## Ni2CuAl3 (#99), uniaxial strain ∥ [001]: +1.6%
LAK results
density of states within about 0.2 eV of the Fermi energy: 0.345 states/eV per atom

## MnP-type NiSi (#62), uniaxial strain ∥ [010]: -0.5%
MS2 results
density of states within about 0.2 eV of the Fermi energy: 0.248 states/eV per atom

## Zr2CS MAX phase (P63/mmc), at 2.5 GPa
PBEsol results
density of states within about 0.2 eV of the Fermi energy: 0.191 states/eV per atom

## Ga2B2N3P (P3m1), on the lattice of Al2B2N3P
PBE+D3(BJ) results
density of states within about 0.2 eV of the Fermi energy: 0.211 states/eV per atom

## Hf4ZrC2N3 (#44), under biaxial strain of +1% in the (001) plane
PBE+SOC results
density of states within about 0.2 eV of the Fermi energy: 0.269 states/eV per atom

## Mn5FeSn2 (#38), 10 GPa
PBEsol results
density of states within about 0.2 eV of the Fermi energy: 0.759 states/eV per atom
spin polarization ratio near the Fermi energy: 28.36 %
maximum local spin moment: 1.549 μ_B

## VGeSi (F222), +1.6% biaxial strain in the (010) plane
LDA results
density of states within about 0.2 eV of the Fermi energy: 0.653 states/eV per atom
E_strain: 8.935 meV/atom
average in-plane stress (tensile positive): 6.504 GPa

## CoMnAs2 (#31)
PBE results
density of states within about 0.2 eV of the Fermi energy: 0.831 states/eV per atom
spin polarization ratio near the Fermi energy: -63.33 %
maximum local spin moment: 1.506 μ_B

## ε1-Cu3Ge (#59), sheared by +1.2% between the [001] and [100] axes
PBE results
density of states within about 0.2 eV of the Fermi energy: 0.281 states/eV per atom
E_strain: 0.249 meV/atom
shear stress σs: 0.547 GPa

## Fe3AlGe (Pm-3m)
PBEsol results
remark: doubtful
density of states within about 0.2 eV of the Fermi energy: 1.076 states/eV per atom

## Cu2SnSiO6 (R3)
PBEsol results
density of states within about 0.2 eV of the Fermi energy: 0.607 states/eV per atom
spin polarization ratio near the Fermi energy: -99.62 %
maximum local spin moment: 0.655 μ_B

## HfIr2NiSi4 (Pm)
PBEsol results
density of states within about 0.2 eV of the Fermi energy: 0.513 states/eV per atom